According to r²SCAN+rVV10, the etch step (*N)2(*NH)Si(OCH3) + H2O(g) → (*N)2Si(OCH3)(OH)···*NH2 (H2O adding across the Si-N back bond (to *NH)) on β-Si$_3$N$_4$(0001) slab capped with 6.0 NH$_2$/nm² and 6.0 NH/nm² (1.50 nm² cell) (remark: charges from the smooth valence density) has a net Bader charge on the atoms originating from the gas at the transition state of -0.19 e and a Σq_Bader (gas-derived atoms, products adsorbed) of -0.33 e.
At the r²SCAN+rVV10 level, the etch step Br2(g) → Br (on 1 Al) + Br (on 1 O) (Br2 breaking its Br-Br bond) on clean alpha-Al$_2$O$_3$ (0001) (1.37 nm² cell) (remark: charges from the smooth valence density) shows a Σq_Bader (gas-derived atoms, products adsorbed) of -0.44 e.
At the r²SCAN+rVV10 level, the etch step SF6(g) → F (on 3 Mo) + SF5 (near the surface, with no covalent bond to it), where the SF5 is held as an anion (SF6 breaking its S-F bond) on monolayer MoS2, with one top S in 16 missing (1.40 nm² cell) (remark: charges from the smooth valence density) shows a net Bader charge on the atoms originating from the gas at the transition state of -0.52 e and a Σq_Bader (gas-derived atoms, products adsorbed) of -1.52 e.
According to r²SCAN+rVV10, the etch step *NH + HF(g) → F (on 1 Ga) + *NH-H (HF splitting its H-F bond; once the site has reacted with 1 HF) on bare GaN(10$\bar{1}$0) slab (0.99 nm² cell) (remark: charges from the smooth valence density) has a net Bader charge on the atoms originating from the gas at the transition state of -0.11 e and a Σq_Bader (gas-derived atoms, products adsorbed) of -0.24 e.
At the r²SCAN+rVV10 level, the etch step (*O)3SiF + HCl(g) → (*O)2SiClF + *OH (HCl breaking the Si-O back bond) on a-SiO$_2$ (1.4 free OH nm⁻²) (at the Si that starts bonded to F at 1.58, O at 1.63, O at 1.63 and O at 1.65 Å, whose 1.65 Å bond breaks, 1.45 nm² cell) (remark: one patch of a glass that a learned potential made; one site of one small amorphous model; other bonds change too; the surface is metastable, as it has a lower form; charges from the smooth valence density) shows a net Bader charge on the atoms originating from the gas at the transition state of -0.03 e and a Σq_Bader (gas-derived atoms, products adsorbed) of -0.04 e.
At the r²SCAN+rVV10 level, the etch step HBr(g) → Br (on 3 In) + H (on 1 O) (HBr splitting its H-Br bond, starting over In and O) on fluorinated bixbyite In$_2$O$_3$(111) surface with 3.4 bridging F/nm² (1.78 nm² cell) (remark: charges from the smooth valence density) shows a Σq_Bader (gas-derived atoms, products adsorbed) of 0.08 e.
At the r²SCAN+rVV10 level, the etch step HF(g) → F (on 1 Ga) + H (on 1 O) (HF splitting its H-F bond, starting over Ga and O) on fluorinated β-Ga2O3(010), with 2.9 terminal F and 8.7 bridging F per nm² (1.37 nm² cell) (remark: the surface is metastable, as it has a lower form; charges from the smooth valence density) shows a net Bader charge on the atoms originating from the gas at the transition state of -0.05 e and a Σq_Bader (gas-derived atoms, products adsorbed) of -0.06 e.
According to r²SCAN+rVV10, the etch step COF2(g) → COF (on 1 Mg and 1 O) + F (on 2 Mg) (COF2 breaking its C-F bond) on bare MgO(100) slab (1.41 nm² cell) (remark: the product is barely a minimum; charges from the smooth valence density) has a Σq_Bader (gas-derived atoms, products adsorbed) of -0.43 e.
According to r²SCAN+rVV10, the reaction H2 → H* + H* (dissociative adsorption) on unpassivated a-InGaZnO$_4$ surface (1.16 nm² cell) (remark: one patch of a glass that a learned potential made; charges from the smooth valence density) has a total Bader charge of the atoms that came from the gas (at the transition state) of 0.03 e.
At the r²SCAN+rVV10 level, the etch step CH3Cl(g) → CH3 (on 1 O) + Cl (on 2 Zn) (CH3Cl breaking its C-Cl bond) on clean wurtzite ZnO(10$\bar{1}$0) surface (1.34 nm² cell) (remark: charges from the smooth valence density) shows a net Bader charge on the atoms originating from the gas at the transition state of -0.07 e and a Σq_Bader (gas-derived atoms, products adsorbed) of -0.08 e.
According to r²SCAN+rVV10, the etch step PF3(g) → F (on 1 Zr) + PF2 (on 1 O and 2 Zr) (PF3 breaking its P-F bond) on pristine monoclinic ZrO$_2$($\bar{1}$11) (1.33 nm² cell) (remark: the saddle covers only a later part of the step; charges from the smooth valence density) has a net Bader charge on the atoms originating from the gas at the transition state of -0.06 e.
According to r²SCAN+rVV10, the etch step Br2(g) → Br (on 1 Al and 1 N) + Br (on 1 Al) (Br2 breaking its Br-Br bond) on bare AlN(10$\bar{1}$0) slab (0.93 nm² cell) (remark: charges from the smooth valence density) has a net Bader charge on the atoms originating from the gas at the transition state of -0.53 e and a Σq_Bader (gas-derived atoms, products adsorbed) of -0.87 e.
According to r²SCAN+rVV10, the etch step *TiF2 + HF(g) → *TiF2-F + H (on 1 F) (HF splitting its H-F bond) on fluorinated anatase TiO2(101), with 5.2 terminal F and 5.2 bridging F per nm² (1.16 nm² cell) (remark: charges from the smooth valence density) has a net Bader charge on the atoms originating from the gas at the transition state of 0.03 e.